Computed values

Formula & Space group & Functional & Result \\
\hline
MnPtZn$_{2}$ & Pmmn & r2SCAN & magnitude of m$_{s}$(Mn) with SOC 3.90 Bohr magnetons \\
C$_{13}$H$_{17}$ClN$_{2}$O$_{3}$S & P$\bar{1}$ & r2SCAN+rVV10 & electron density-of-states effective mass 8.3 m_0; effective DOS N$_{c}$ (T = 300 K) 6e+20 cm⁻³; gap to the next-higher conduction band 0.07 eV; effective mass of a hole (m*$_{h}$) 14 m_0; DOS effective mass m*$_{DOS}$ (holes) 10 m_0; effective density of states at the valence band edge at 300 K 7.9e+20 cm⁻³ \\
ZrCrSi & P4/nmm & r2SCAN & imaginary part of the dielectric constant due to interband transitions at 0.5 eV 31; imaginary part of the dielectric constant due to interband transitions at 0.75 eV 22; imaginary part of the dielectric constant due to interband transitions at 1 eV 28; imaginary part of the dielectric constant due to interband transitions at 1.25 eV 32; imaginary part of the dielectric constant due to interband transitions at 1.5 eV 27; imaginary part of the dielectric constant due to interband transitions at 2 eV 20 \\
Sc$_{3}$RuRh$_{2}$Ga$_{3}$ & P$\bar{6}$2m & r2SCAN & number of 3d electrons per scandium atom in filled states 1.8; centroid of the occupied Sc 3d PDOS (E$_{F}$ = 0) -2.19 eV; number of 4d electrons per ruthenium atom in filled states 7.5; centroid of the occupied Ru 4d PDOS (E$_{F}$ = 0) -2.19 eV; number of 4d electrons per rhodium atom in filled states 8.4; centroid of the occupied Rh 4d PDOS (E$_{F}$ = 0) -2.60 eV \\
C$_{3}$H$_{4}$KN$_{3}$OS$_{3}$ & P$\bar{1}$ & r2SCAN+rVV10 & elastic stiffness constant C$_{24}$ -5.0 GPa; elastic stiffness constant C$_{25}$ 1.7 GPa; elastic stiffness constant C$_{26}$ -3.4 GPa; elastic stiffness constant C$_{34}$ 3.4 GPa; elastic stiffness constant C$_{35}$ -12.4 GPa; elastic stiffness constant C$_{36}$ -3.1 GPa \\
Fe$_{4}$Pd$_{5}$Pt$_{2}$ & C2/m & r2SCAN & μ_Pt 0.43 Bohr magnetons \\
NpSeI & Pmmn & HSE06 & calculated minimum vertical gap between the valence and conduction bands 2.26 eV \\
FePtCu & P2$_{1}$/m & r2SCAN & Fe–Pt nearest-neighbor distance 2.57 Å; nearest-neighbour Cu–Cu distance 2.58 Å \\
ZnIn2Sn & P4/mmm & r2SCAN & unscreened Drude plasma frequency ħω_p 10.30 eV; minimum unscreened plasma energy over polarizations 9.27 eV; energy of the lowest-lying plasmon 11.70 eV; localized surface plasmon resonance quality factor −ε$_{1}$/ε$_{2}$ at 633 nm 2.7; solar absorptance of an opaque sample 9 %; fraction of daylight transmitted by a 10-nm-thick film 12 % \\
Th(CO$_{3}$)$_{2}$ & C2/c & r2SCAN & average QTAIM atomic volume of Th 16.6 Å3; average QTAIM atomic volume of C 3.1 Å3; average QTAIM atomic volume of O 13.9 Å3 \\
ScCu6In6 & Immm & r2SCAN & R(450 nm) 67 %; R(550 nm) 61 %; R(633 nm) 58 %; R(650 nm) 58 % \\
Ca$_{8}$AuZn$_{2}$ & Cm & r2SCAN & enthalpy of formation -0.20 eV/atom \\
La6RhPd5 & Immm & r2SCAN & La–Rh nearest-neighbor distance 3.09 Å; La–Pd nearest-neighbor distance 3.11 Å \\
AgCuI$_{2}$ & Pmn2$_{1}$ & r2SCAN+rVV10 & enthalpy of formation -0.20 eV/atom \\
TiNbRhAu & P4mm & r2SCAN & lightness (L*) 81; CIELAB a* (+ red, − green) 1; b* 5; chroma in the CIE L*a*b* colour space 5 \\
Mg$_{2}$TeO$_{5}$ & C2/c & r2SCAN+SOC & valence-band spin-splitting energy 0.00 meV; valence-band spin-splitting coefficient α 0.00 eV Å; conduction-band spin splitting 0.00 meV; conduction band spin splitting parameter α$_{c}$ 0.00 eV Å \\